## ordered AlAs₀.₅P₀.₅ in No. 156, (101̄0) biaxial strain, ε = +3%
GGA-PBEsol results
total energy per atom referenced to zero strain: 18.41 meV/atom
mean in-plane stress σ_∥ (positive = tensile): 4.409 GPa

## ordered Hg₀.₅Zn₀.₅Te in No. 115, (110) biaxial strain, ε = +1.5%
GGA-PBE results
total energy per atom referenced to zero strain: 1.815 meV/atom
mean in-plane stress σ_∥ (positive = tensile): 0.637 GPa

## SnWO₅ in No. 6, (001) biaxial strain, ε = +1%
PET-OMat-S (machine-learned potential) results
total energy per atom referenced to zero strain: 2.547 meV/atom
mean in-plane stress σ_∥ (positive = tensile): 2.849 GPa

## ordered AgAlSe₀.₅S₁.₅ in No. 5, (001) biaxial strain, ε = +1.5%
LDA results
remark: doubtful: it includes the strain energy of another functional's geometry
total energy per atom referenced to zero strain: 3.711 meV/atom

## In₃Al₃N₅P in No. 156, (0001) biaxial strain, ε = +1.6%
GGA-PBEsol results
remark: doubtful
total energy per atom referenced to zero strain: 2.484 meV/atom

## Si₆Ge₃CSn₂ in No. 8, (001) biaxial strain, ε = -1.5%
GFN1-xTB (tight binding) results
total energy per atom referenced to zero strain: 5.321 meV/atom
mean in-plane stress σ_∥ (positive = tensile): -0.744 GPa

## ordered Mg₀.₇₅Cd₀.₁₂₅Zn₀.₁₂₅O in No. 10, (010) biaxial strain, ε = +1.5%
PET-MAD-S 1.6 (machine-learned potential) results
total energy per atom referenced to zero strain: 4.848 meV/atom
mean in-plane stress σ_∥ (positive = tensile): 5.087 GPa

## 51R-SiC in R3m, +3% biaxial strain in the (0001) plane
PET-OMat-S (machine-learned potential) results
total energy per atom referenced to zero strain: 31.05 meV/atom
mean in-plane stress σ_∥ (positive = tensile): 14.82 GPa

## GeBiSbS₄ in No. 160, (0001) biaxial strain, ε = +1%
rev-vdW-DF2 results
total energy per atom referenced to zero strain: 1.319 meV/atom
mean in-plane stress σ_∥ (positive = tensile): 0.937 GPa

## ordered NbAs₀.₅P₀.₅ in No. 7, (001) biaxial strain, ε = -3%
GGA-PBEsol results
total energy per atom referenced to zero strain: 33.02 meV/atom
mean in-plane stress σ_∥ (positive = tensile): -10.99 GPa

## LaScTa₂O₈ in No. 8, (001) biaxial strain, ε = +1%
MACE-MPA-0 (machine-learned potential) results
total energy per atom referenced to zero strain: 1.962 meV/atom
mean in-plane stress σ_∥ (positive = tensile): 2.238 GPa

## TaWTi₆C₈ in No. 10, uniaxial [010] strain of -0.75%
GFN1-xTB (tight binding) results
total energy per atom referenced to zero strain: 0.591 meV/atom
tension-positive uniaxial stress: -3.013 GPa

## Mg2ZnO3 in P-3m1, +0.8% uniaxial strain along [1-100]
MACE-MPA-0 (machine-learned potential) results
total energy per atom referenced to zero strain: 0.457 meV/atom
tension-positive uniaxial stress: 1.852 GPa

## MgZnSiO₄ in No. 24, uniaxial [010] strain of +0.5%
rigid-ion Morse (force field) results
total energy per atom referenced to zero strain: 0.050 meV/atom
tension-positive uniaxial stress: 0.240 GPa

## TiTaGe₂Si₂ in No. 22, uniaxial [100] strain of -2.25%
PET-OMat-S (machine-learned potential) results
total energy per atom referenced to zero strain: 6.359 meV/atom
tension-positive uniaxial stress: -6.058 GPa

## wurtzite AlN in P63mc, -4.5% uniaxial strain along [11-20], other dimensions held
PBE+D3(BJ) results
remark: doubtful: it includes the strain energy of another functional's geometry
total energy per atom referenced to zero strain: 16.57 meV/atom

## dysprosium oxide telluride in No. 139, +1.5% biaxial strain in (001), no Poisson relaxation
CHGNet 0.3.0 (machine-learned potential) results
total energy per atom referenced to zero strain: 5.692 meV/atom
mean in-plane stress σ_∥ (positive = tensile): 3.162 GPa

## K₄ZnP₂ in No. 166, +1% biaxial strain in (0001), no Poisson relaxation
GGA-PBE results
total energy per atom referenced to zero strain: 0.331 meV/atom
mean in-plane stress σ_∥ (positive = tensile): 0.398 GPa

## ordered Hf₀.₇₅Ti₀.₂₅N in No. 166, (0001) biaxial strain, ε = +2%
PET-MAD-S 1.6 (machine-learned potential) results
total energy per atom referenced to zero strain: 10.09 meV/atom
mean in-plane stress σ_∥ (positive = tensile): 7.162 GPa

## Pd₂Ag₇Cu₃Sn₄ in No. 6, uniaxial [001] strain of -1.2%
GGA-PBEsol results
remark: doubtful
total energy per atom referenced to zero strain: 0.893 meV/atom

## rock-salt CsCl in Fm-3m, +2% biaxial strain in the (001) plane
PBEsol+SOC results
total energy per atom referenced to zero strain: 3.052 meV/atom
mean in-plane stress σ_∥ (positive = tensile): 0.652 GPa

## GeSi₂O₆ in No. 5, uniaxial [100] strain of +2.4%
MACE-MPA-0 (machine-learned potential) results
total energy per atom referenced to zero strain: 1.716 meV/atom
tension-positive uniaxial stress: 1.679 GPa

## Cd2HgTe3 in C222, +3% biaxial strain in the (001) plane, other dimensions held
GGA-PBE results
total energy per atom referenced to zero strain: 13.08 meV/atom
mean in-plane stress σ_∥ (positive = tensile): 1.921 GPa

## Zn3SSeTe in P3m1, -1.5% biaxial strain in the (0001) plane
GGA-PBE results
total energy per atom referenced to zero strain: 4.272 meV/atom
mean in-plane stress σ_∥ (positive = tensile): -1.766 GPa